optB88-vdW//rev-vdW-DF2 gives the reaction Rh(CH2CHCH2)3(g) + 3/2 Al(CH3)2Cl(g) → RhAl(s) + 1/2 AlCl3(g) + 3 CH3CHCH2(g) + 3/2 C2H2(g) + 3/2 H2(g) (remark: this method missed its lab check, putting depositions too far uphill) an E_elec(products) − E_elec(reactants) of 1.00 eV, a ΔG at 200 °C with each gas at 1 bar of -1.99 eV, a ΔG at 300 °C with each gas at 1 bar of -2.54 eV and a ΔG at 400 °C with each gas at 1 bar of -3.08 eV.
rev-vdW-DF2 gives the reaction Ir(CH2CHCH2)(CO)3(g) → Ir(s) + 1/2 CH3CHCH2(g) + 1/2 CH2CCH2(g) + 3 CO(g) (remark: this method missed its lab check, putting depositions too far uphill) an E_elec(products) − E_elec(reactants) of 2.32 eV, a ΔG at 200 °C with each gas at 1 bar of 0.04 eV, a ΔG at 300 °C with each gas at 1 bar of -0.39 eV and a ΔG at 400 °C with each gas at 1 bar of -0.81 eV.
RPBE//rev-vdW-DF2 gives the reaction MoH2(EtCp)2(g) + 7 N2H4(g) → Mo(s) + 14 HCN(g) + 17 H2(g) (remark: this method missed its lab check, putting depositions too far uphill) an E_elec(products) − E_elec(reactants) of 14.58 eV, a ΔG at 200 °C with each gas at 1 bar of -5.37 eV, a ΔG at 300 °C with each gas at 1 bar of -8.59 eV and a ΔG at 400 °C with each gas at 1 bar of -11.86 eV.
rev-vdW-DF2 gives the reaction W(C6H6)2(gas) + 2 SiH4(gas) ⟶ WSi2(solid) + 6 C2H2(gas) + 4 H2(gas) (remark: this method missed its lab check, putting depositions too far uphill) an E_elec(products) − E_elec(reactants) of 10.42 eV, a ΔG at 200 °C with each gas at 1 bar of 4.65 eV, a ΔG at 300 °C with each gas at 1 bar of 3.58 eV and a ΔG at 400 °C with each gas at 1 bar of 2.49 eV.
rev-vdW-DF2 gives the reaction Rh(cod)Cp(g) + 13/4 chd(g) → Rh(s) + 65/12 C6H6(g) + 21/4 H2(g) (chd: 1,3-cyclohexadiene, cod: 1,5-cyclooctadiene) (remark: this method missed its lab check, putting depositions too far uphill) an E_elec(products) − E_elec(reactants) of -0.76 eV, a ΔG at 200 °C with each gas at 1 bar of -5.71 eV, a ΔG at 300 °C with each gas at 1 bar of -6.52 eV and a ΔG at 400 °C with each gas at 1 bar of -7.34 eV.
rev-vdW-DF2 gives the reaction 2 Ni(acac)2(g) + SiHCl3(g) + 3 H2(g) → Ni2Si(s) + 4 CH3C(O)CHCCH2(g) + 3 HCl(g) + 4 H2O(g) (acac: acetylacetonate) (remark: this method missed its lab check, putting depositions too far uphill) an E_elec(products) − E_elec(reactants) of 7.39 eV, a ΔG at 200 °C with each gas at 1 bar of 2.53 eV, a ΔG at 300 °C with each gas at 1 bar of 1.55 eV and a ΔG at 400 °C with each gas at 1 bar of 0.59 eV.
RPBE//rev-vdW-DF2 predicts that the reaction CH3CH(CH3)OH(g) → 1/2 C(s) + 1/2 CO2(g) + 2 CH4(g) (remark: not checked against measurements) has an E_elec(products) − E_elec(reactants) of -0.94 eV, a ΔG at 200 °C with each gas at 1 bar of -1.99 eV, a ΔG at 300 °C with each gas at 1 bar of -2.18 eV and a ΔG at 400 °C with each gas at 1 bar of -2.36 eV.
optB88-vdW//rev-vdW-DF2 gives the reaction 2 PtF6(g) + SiH2I2(g) → Pt2Si(s) + 6 F2(g) + H2(g) + I2(g) (remark: this method missed its lab check, putting depositions too far uphill) an E_elec(products) − E_elec(reactants) of 14.85 eV, a ΔG at 200 °C with each gas at 1 bar of 11.58 eV, a ΔG at 300 °C with each gas at 1 bar of 10.95 eV and a ΔG at 400 °C with each gas at 1 bar of 10.32 eV.
rev-vdW-DF2 gives the reaction Ru(EtCp)2(g) + 5/2 CH3OH(g) → Ru(s) + 7 C2H4(g) + 5/2 CO(g) (remark: this method missed its lab check, putting depositions too far uphill) an E_elec(products) − E_elec(reactants) of 6.31 eV, a ΔG at 200 °C with each gas at 1 bar of 0.93 eV, a ΔG at 300 °C with each gas at 1 bar of -0.06 eV and a ΔG at 400 °C with each gas at 1 bar of -1.04 eV.
RPBE//rev-vdW-DF2 gives the reaction TiCpCl3(g) + 4 Al(CH3)3(g) → Al3Ti(s) + AlCl3(g) + 17/5 CpH(g) + 103/10 H2(g) (remark: this method missed its lab check, putting depositions too far uphill) an E_elec(products) − E_elec(reactants) of 7.13 eV, a ΔG at 200 °C with each gas at 1 bar of 1.41 eV, a ΔG at 300 °C with each gas at 1 bar of 0.55 eV and a ΔG at 400 °C with each gas at 1 bar of -0.31 eV.
r²SCAN+rVV10//rev-vdW-DF2 predicts that the reaction 1/2 [RhCl3]2(g) + 3 SiH3Cl(g) → RhSi(s) + 2 SiHCl3(g) + 7/2 H2(g) (remark: this method missed its lab check, putting depositions too far uphill) has an E_elec(products) − E_elec(reactants) of -6.21 eV, a ΔG at 200 °C with each gas at 1 bar of -7.07 eV, a ΔG at 300 °C with each gas at 1 bar of -7.23 eV and a ΔG at 400 °C with each gas at 1 bar of -7.39 eV.
r²SCAN+rVV10//rev-vdW-DF2 gives the reaction Co(CO)4(g) + 2 SiH4(g) → CoSi2(s) + 4 CO(g) + 4 H2(g) (remark: this method missed its lab check, putting depositions too far uphill) an E_elec(products) − E_elec(reactants) of 0.83 eV, a ΔG at 200 °C with each gas at 1 bar of -2.26 eV, a ΔG at 300 °C with each gas at 1 bar of -2.84 eV and a ΔG at 400 °C with each gas at 1 bar of -3.43 eV.
optB88-vdW//rev-vdW-DF2 predicts that the reaction Ni(PF3)4(g) + SiH3N(CH3)2(g) → NiSi(s) + 4 PF3(g) + CH3NCH2(g) + 2 H2(g) (remark: this method missed its lab check, putting depositions too far uphill) has an E_elec(products) − E_elec(reactants) of 2.33 eV, a ΔG at 200 °C with each gas at 1 bar of -1.54 eV, a ΔG at 300 °C with each gas at 1 bar of -2.24 eV and a ΔG at 400 °C with each gas at 1 bar of -2.94 eV.
rev-vdW-DF2 gives the reaction 13 Al(C2H5)3(g) + 3 TiF4(g) → Ti3Al(s) + 12 Al(C2H5)2F(g) + 15/2 C2H4(g) + 15/2 C2H6(g) (remark: this method missed its lab check, putting depositions too far uphill) an E_elec(products) − E_elec(reactants) of -0.13 eV, a ΔG at 200 °C with each gas at 1 bar of -7.59 eV, a ΔG at 300 °C with each gas at 1 bar of -9.09 eV and a ΔG at 400 °C with each gas at 1 bar of -10.53 eV.
optB88-vdW//rev-vdW-DF2 gives the reaction 3 Ir(CH2CHCH2)(CO)3(g) + SiHCl3(g) + 5/2 H2(g) → Ir3Si(s) + 3 CH3CHCH2(g) + 9 CO(g) + 3 HCl(g) (remark: this method missed its lab check, putting depositions too far uphill) an E_elec(products) − E_elec(reactants) of 4.98 eV, a ΔG at 200 °C with each gas at 1 bar of -1.25 eV, a ΔG at 300 °C with each gas at 1 bar of -2.49 eV and a ΔG at 400 °C with each gas at 1 bar of -3.71 eV.
optB88-vdW//rev-vdW-DF2 gives the reaction Ni(CH2CHCH2)2(g) + 2 SiH3N(CH3)2(g) → NiSi2(s) + 2 CH3NCH2(g) + 3 C2H2(g) + 6 H2(g), per Ni(CH2CHCH2)2 consumed (remark: this method missed its lab check, putting depositions too far uphill) an E_elec(products) − E_elec(reactants) of 7.85 eV, a ΔG at 200 °C with each gas at 1 bar of 1.77 eV, a ΔG at 300 °C with each gas at 1 bar of 0.73 eV and a ΔG at 400 °C with each gas at 1 bar of -0.33 eV.
rev-vdW-DF2 predicts that the reaction TiCpCl3(g) + 7/2 SiH3N(CH3)2(g) → TiSi2(s) + 7/2 CH3NCH2(g) + 3/2 SiCl2(g) + 5/2 C2H4(g) + 9/2 H2(g) (remark: this method missed its lab check, putting depositions too far uphill) has an E_elec(products) − E_elec(reactants) of 7.56 eV, a ΔG at 200 °C with each gas at 1 bar of 2.10 eV, a ΔG at 300 °C with each gas at 1 bar of 1.08 eV and a ΔG at 400 °C with each gas at 1 bar of 0.06 eV.
r²SCAN+rVV10//rev-vdW-DF2 gives the reaction Ru(EtCp)2(g) + SiCl4(g) + H2(g) → RuSi(s) + 2 cyclo[C(CHCH3)CHCHCHCH](g) + 4 HCl(g) (remark: this method missed its lab check, putting depositions too far uphill) an E_elec(products) − E_elec(reactants) of 4.66 eV, a ΔG at 200 °C with each gas at 1 bar of 1.92 eV, a ΔG at 300 °C with each gas at 1 bar of 1.42 eV and a ΔG at 400 °C with each gas at 1 bar of 0.91 eV.
rev-vdW-DF2 predicts that the reaction Co(CH2CHCH2)(CO)3(g) + SiH3Cl(g) → CoSi(s) + 1/2 C2H4(g) + C2H2(g) + 3 CO(g) + 3/2 H2(g) + HCl(g) (remark: this method missed its lab check, putting depositions too far uphill) has an E_elec(products) − E_elec(reactants) of 4.25 eV, a ΔG at 200 °C with each gas at 1 bar of 0.63 eV, a ΔG at 300 °C with each gas at 1 bar of -0.04 eV and a ΔG at 400 °C with each gas at 1 bar of -0.71 eV.
rev-vdW-DF2 gives the reaction 5/2 [Al(N(CH3)2)3]2(g) + TiI4(g) → TiAl(s) + 4 Al(N(CH3)2)2I(g) + 7/2 HN(CH3)2(g) + 7/2 CH3NCH2(g) (remark: this method missed its lab check, putting depositions too far uphill) an E_elec(products) − E_elec(reactants) of 10.23 eV, a ΔG at 200 °C with each gas at 1 bar of 3.21 eV, a ΔG at 300 °C with each gas at 1 bar of 1.85 eV and a ΔG at 400 °C with each gas at 1 bar of 0.50 eV.
RPBE//rev-vdW-DF2 predicts that the reaction MoCl5(g) + Si2Cl6(g) + 11/2 H2(g) → MoSi2(s) + 11 HCl(g) (remark: this method missed its lab check, putting depositions too far uphill) has an E_elec(products) − E_elec(reactants) of 3.10 eV, a ΔG at 200 °C with each gas at 1 bar of 0.69 eV, a ΔG at 300 °C with each gas at 1 bar of 0.19 eV and a ΔG at 400 °C with each gas at 1 bar of -0.30 eV.
RPBE//rev-vdW-DF2 predicts that the reaction 6 Pt(CH2CHCH2)2(g) + 5 SiH3N(CH3)2(g) → Pt6Si5(s) + 12 CH3CHCH2(g) + 4 HN(CH3)2(g) + CH3NCH2(g) (remark: this method missed its lab check, putting depositions too far uphill) has an E_elec(products) − E_elec(reactants) of -16.09 eV, a ΔG at 200 °C with each gas at 1 bar of -20.18 eV, a ΔG at 300 °C with each gas at 1 bar of -21.20 eV and a ΔG at 400 °C with each gas at 1 bar of -22.20 eV.
optB88-vdW//rev-vdW-DF2 predicts that the reaction TaI5(g) + 13/4 SiH2I2(g) → TaSi2(s) + 5/4 SiI4(g) + 13/2 HI(g) (remark: this method missed its lab check, putting depositions too far uphill) has an E_elec(products) − E_elec(reactants) of 3.34 eV, a ΔG at 200 °C with each gas at 1 bar of 1.18 eV, a ΔG at 300 °C with each gas at 1 bar of 0.79 eV and a ΔG at 400 °C with each gas at 1 bar of 0.40 eV.
RPBE//rev-vdW-DF2 predicts that the reaction 8 AlH3(N(CH3)3)(g) + RuCl2(CO)3(g) → RuAl6(s) + 2 AlCl(g) + 8 N(CH3)3(g) + 3 CO(g) + 12 H2(g) (remark: this method missed its lab check, putting depositions too far uphill) has an E_elec(products) − E_elec(reactants) of -1.13 eV, a ΔG at 200 °C with each gas at 1 bar of -11.38 eV, a ΔG at 300 °C with each gas at 1 bar of -13.35 eV and a ΔG at 400 °C with each gas at 1 bar of -15.33 eV.